First-principles data

Formula & Space group & Functional & Hole effective mass (harmonic mean over directions) [m₀] \\
\hline
TaCs2OBr5 & I4mm, No. 107 & TM & 1.133 \\